Simulation summary

crystal; symmetry; theory; result
PdRhF6; P21/c; r²SCAN; mean electron effective mass 10.00 electron masses
Ti3Nb3Sb2; Pmm2; r²SCAN; volume 18.1 Å³ per atom
TaCu; Pmmn; r²SCAN; volume 15.0 Å³ per atom
TaNiAs2; Pnma; r²SCAN; "wavelength (dip in reflectance) 410 nm; reflectance (dip in reflectance) 42 %"